At the HSE06 hybrid DFT level, Ti on Al's site in Al7BN8 [Cm] (an ordered alloy, on the 4b site with 4 N neighbours at a mean 1.90 Å) (remark: less sure for a partly filled d or f shell; the carriers may be the host's own; a charge may not be stable; the host's gap may be too narrow; this method missed its lab check) shows a (-/2-) charge transition level above the VBM of 4.65 eV and a (-/2-) charge transition level below the CBM of 0.40 eV.

At the DD-RSH-CAM level, magnesium replacing hafnium in 1T-hafnium disulphide [#164] shows a (0/2-) charge transition level above the VBM of 0.64 eV and a (0/2-) charge transition level below the CBM of 1.41 eV.

At the HSE06 hybrid DFT level, O-for-S substitution in suspended single-layer SnS with puckered (phosphorene-like) structure (remark: the defect holds the carrier little better than the perfect sheet does; the carrier is lower when delocalised; one charge is never the lowest in HSE06 (negative U); such values missed their lab check) shows a (0/-) charge transition level above the VBM of 2.42 eV, a (0/-) charge transition level below the CBM of -0.19 eV and a charge-state transition energy E(0/-1) on the absolute vacuum scale of -2.79 eV.

According to r2SCAN+rVV10, the W_Se/V_Se complex (vacancy on the opposite side of the layer) in free-standing monolayer 2H-WSe₂ (remark: such values missed their lab check) has a (2+/+) charge transition level above the VBM of -0.60 eV, a (2+/+) charge transition level below the CBM of 2.30 eV, a charge-state transition energy E(+2/+1) on the absolute vacuum scale of -5.94 eV, a (+/0) charge transition level above the VBM of 0.22 eV, a (+/0) charge transition level below the CBM of 1.48 eV and a charge-state transition energy E(+1/0) on the absolute vacuum scale of -5.12 eV.

According to rev-vdW-DF2, substitutional Ge on the S site in freestanding 2H-MoS₂ monolayer (remark: such values missed their lab check) has a (+/0) charge transition level above the VBM of 0.03 eV, a (+/0) charge transition level below the CBM of 1.70 eV, a charge-state transition energy E(+1/0) on the absolute vacuum scale of -6.13 eV, a (0/-) charge transition level above the VBM of 1.15 eV, a (0/-) charge transition level below the CBM of 0.58 eV and a charge-state transition energy E(0/-1) on the absolute vacuum scale of -5.01 eV.

According to HSE06 hybrid DFT, free-standing SnO monolayer with C at the O site (remark: such values missed their lab check) has a (2+/+) charge transition level above the VBM of 0.70 eV, a (2+/+) charge transition level below the CBM of 3.29 eV, a charge-state transition energy E(+2/+1) on the absolute vacuum scale of -5.40 eV, a (+/0) charge transition level above the VBM of 1.40 eV, a (+/0) charge transition level below the CBM of 2.59 eV and a charge-state transition energy E(+1/0) on the absolute vacuum scale of -4.70 eV.

At the HSE06 hybrid DFT level, technetium replacing gallium in beta-gallium(III) oxide (on Ga bonded to 6 O at 2.00 Å on average, magnetization 1 μB per cell at charge +3 and 2 μB per cell at charge +2, not the lowest-energy form at charge +3) shows a (3+/2+) charge transition level above the VBM of 0.22 eV and a (3+/2+) charge transition level below the CBM of 3.99 eV.

According to HSE06 hybrid DFT, substitutional Co on the Se site in freestanding 2H-MoSe₂ monolayer (remark: such values missed their lab check) has a (+/0) charge transition level above the VBM of 0.54 eV, a (+/0) charge transition level below the CBM of 1.44 eV, a charge-state transition energy E(+1/0) on the absolute vacuum scale of -5.18 eV, a (0/-) charge transition level above the VBM of 1.65 eV, a (0/-) charge transition level below the CBM of 0.32 eV and a charge-state transition energy E(0/-1) on the absolute vacuum scale of -4.07 eV.

At the PBEsol on r2SCAN geometries level, an extra Mg atom in amorphous SiO2 of ordinary density, built by bond switching (mean over cells' lowest sites) (remark: not checked against measurements; the glass is a bond-switching model) shows a (2+/0) charge transition level above the VBM of 3.12 eV.

According to r2SCAN with HSE06 band edges, iron replacing copper in cubic copper(I) oxide [#224] (remark: spin-orbit coupling matters here, and is left out; less sure for a partly filled d or f shell; this method missed its lab check) has a (+/0) charge transition level above the VBM of 1.07 eV and a (+/0) charge transition level below the CBM of 0.96 eV.

According to r2SCAN with HSE06 band edges, gold at an interstitial site in 4H-silicon carbide [#186] (remark: a lower state may be missing; spin-orbit coupling matters here, and is left out; less sure for a partly filled d or f shell; a charge may not be stable; the host's gap may be too narrow) has a (+/0) charge transition level above the VBM of 2.35 eV, a (+/0) charge transition level below the CBM of 0.79 eV, a (0/-) charge transition level above the VBM of 2.36 eV and a (0/-) charge transition level below the CBM of 0.78 eV.

At the HSE06 hybrid DFT level, arsenic replacing fluorine in sellaite (magnesium fluoride) (remark: the host's gap may be too narrow) shows a (0/-) charge transition level above the VBM of 6.86 eV, a (0/-) charge transition level below the CBM of 2.60 eV, a (-/2-) charge transition level above the VBM of 7.69 eV and a (-/2-) charge transition level below the CBM of 1.77 eV.

At the r2SCAN meta-GGA level, an extra indium atom in amorphous SiOₓ where x = 1.5 (ground-state site in each structural model, averaged over models) (remark: not checked against measurements; the glass is a bond-switching model) shows a (+/0) charge transition level above the VBM of 2.06 eV.

According to HSE06 hybrid DFT, magnesium at an interstitial site in tetragonal ordered AlSb₀.₅As₀.₅ [#115] (ordered phase of the alloy) (remark: a lower state may be missing; spin-orbit coupling matters here, and is left out; a less sure level; may be too deep; a charge may not be stable; this method missed its lab check) has a (2+/+) charge transition level above the VBM of 1.13 eV, a (2+/+) charge transition level below the CBM of 0.25 eV, a (+/0) charge transition level above the VBM of 1.32 eV and a (+/0) charge transition level below the CBM of 0.05 eV.

At the r2SCAN+rVV10+SOC level, S at the Mo site of a free-standing 2H-phase Janus MoSSe monolayer (remark: such values missed their lab check) shows a (+/0) charge transition level above the VBM of -0.01 eV, a (+/0) charge transition level below the CBM of 1.61 eV, a charge-state transition energy E(+1/0) on the absolute vacuum scale of -5.83 eV, a (0/-) charge transition level above the VBM of 1.19 eV, a (0/-) charge transition level below the CBM of 0.41 eV and a charge-state transition energy E(0/-1) on the absolute vacuum scale of -4.63 eV.

At the r2SCAN with HSE06 band edges level, arsenic replacing oxygen in wurtzite beryllia [#186] (remark: the host's gap may be too narrow; this method missed its lab check) shows a (2+/+) charge transition level above the VBM of 3.04 eV, a (2+/+) charge transition level below the CBM of 6.53 eV, a (+/0) charge transition level above the VBM of 3.82 eV, a (+/0) charge transition level below the CBM of 5.74 eV, a (0/-) charge transition level above the VBM of 4.82 eV and a (0/-) charge transition level below the CBM of 4.74 eV.